DFT results

defect-pyrochlore CaZrO3, stress-free; HSE06 on r2SCAN+rVV10 geometries (remark: not checked against measurements; the defect-pyrochlore cell is probably only metastable; the defect-pyrochlore cell's phonons weren't tested); excess energy over the perovskite form: 1717.0 meV per formula unit
PbTiO$_3$ adopting a defect-pyrochlore lattice, no external stress; r2SCAN+rVV10 (remark: not checked against measurements; functionals give different forms of the perovskite cell; the defect-pyrochlore cell's phonons weren't tested); excess energy over the perovskite form: 521.7 meV per formula unit
AgNbO$_3$ adopting a defect-pyrochlore lattice, no external stress; r2SCAN+rVV10 (remark: not checked against measurements; functionals give different forms of the defect-pyrochlore cell; the defect-pyrochlore cell's phonons weren't tested); excess energy over the perovskite form: 369.0 meV per formula unit
ilmenite-type CdSnO3, stress-free; GGA-PBEsol (remark: not checked against measurements; the ilmenite-type cell's phonons weren't tested); excess energy over the perovskite form: -81.8 meV per formula unit
4H-type LaInO$_3$, no external stress; HSE06 on r2SCAN+rVV10 geometries (remark: not checked against measurements; the 4H hexagonal cell is probably only metastable; the 4H hexagonal cell's phonons weren't tested); excess energy over the perovskite form: 481.8 meV per formula unit
4H-type LaAlO$_3$, no external stress; HSE06 on r2SCAN+rVV10 geometries (remark: not checked against measurements; the 4H hexagonal cell's phonons weren't tested); excess energy over the perovskite form: 368.4 meV per formula unit
BaCeO$_3$ adopting a defect-pyrochlore lattice, no external stress; HSE06 on r2SCAN+rVV10 geometries (remark: not checked against measurements; the defect-pyrochlore cell's phonons weren't tested); excess energy over the perovskite form: 1052.7 meV per formula unit
ilmenite phase of DyAlO$_3$, no external stress; HSE06 on r2SCAN+rVV10 geometries (remark: not checked against measurements; the ilmenite-type cell's phonons weren't tested); excess energy over the perovskite form: 916.2 meV per formula unit
4H-type NaTaO$_3$, no external stress; r2SCAN+rVV10 (remark: not checked against measurements; the 4H hexagonal cell's phonons weren't tested); excess energy over the perovskite form: 740.1 meV per formula unit
ilmenite phase of LaScO$_3$, no external stress; HSE06 on r2SCAN+rVV10 geometries (remark: not checked against measurements; the ilmenite-type cell's phonons weren't tested); excess energy over the perovskite form: 650.7 meV per formula unit
ilmenite phase of NdScO$_3$, no external stress; r2SCAN+rVV10 (remark: not checked against measurements; the ilmenite-type cell's phonons weren't tested); excess energy over the perovskite form: 661.4 meV per formula unit
SrSnO$_3$ adopting a defect-pyrochlore lattice, no external stress; GGA-PBEsol (remark: not checked against measurements; the defect-pyrochlore cell's phonons weren't tested); excess energy over the perovskite form: 1250.7 meV per formula unit
ilmenite phase of TbScO$_3$, no external stress; LDA (remark: not checked against measurements; the ilmenite-type cell's phonons weren't tested); excess energy over the perovskite form: 353.4 meV per formula unit
4H-type NdGaO$_3$, no external stress; LDA (remark: not checked against measurements; the 4H hexagonal cell's phonons weren't tested); excess energy over the perovskite form: 559.0 meV per formula unit
4H-type CaTiO$_3$, no external stress; r2SCAN+rVV10 (remark: not checked against measurements; the 4H hexagonal cell's phonons weren't tested); excess energy over the perovskite form: 497.8 meV per formula unit
4H hexagonal LaErO3, stress-free; LDA (remark: not checked against measurements; the 4H hexagonal cell is probably only metastable; the 4H hexagonal cell is partly reconstructed; the 4H hexagonal cell's phonons weren't tested); excess energy over the perovskite form: 349.2 meV per formula unit
ilmenite-type CdTiO3, stress-free; GGA-PBEsol (remark: not checked against measurements; the ilmenite-type cell's phonons weren't tested); excess energy over the perovskite form: -141.2 meV per formula unit
defect-pyrochlore NaNbO3, stress-free; GGA-PBEsol (remark: not checked against measurements; the defect-pyrochlore cell is probably only metastable; the defect-pyrochlore cell's phonons weren't tested); excess energy over the perovskite form: 531.4 meV per formula unit
RbTaO$_3$ adopting a defect-pyrochlore lattice, no external stress; HSE06 on r2SCAN+rVV10 geometries (remark: not checked against measurements; the defect-pyrochlore cell's phonons weren't tested); excess energy over the perovskite form: -211.8 meV per formula unit
BaTiO$_3$ adopting a defect-pyrochlore lattice, no external stress; GGA-PBEsol (remark: not checked against measurements; the defect-pyrochlore cell is probably only metastable; the defect-pyrochlore cell's phonons weren't tested); excess energy over the perovskite form: 1739.5 meV per formula unit
ilmenite phase of LaLuO$_3$, no external stress; r2SCAN+rVV10 (remark: not checked against measurements; the ilmenite-type cell's phonons weren't tested); excess energy over the perovskite form: 466.1 meV per formula unit
BiAlO$_3$ adopting a defect-pyrochlore lattice, no external stress; GGA-PBEsol (remark: not checked against measurements; the defect-pyrochlore cell's phonons weren't tested); excess energy over the perovskite form: 540.1 meV per formula unit
4H hexagonal LaGaO3, stress-free; LDA (remark: not checked against measurements; the 4H hexagonal cell's phonons weren't tested); excess energy over the perovskite form: 441.2 meV per formula unit
4H-type BaZrO$_3$, no external stress; HSE06 on r2SCAN+rVV10 geometries (remark: not checked against measurements; the 4H hexagonal cell's phonons weren't tested); excess energy over the perovskite form: 596.0 meV per formula unit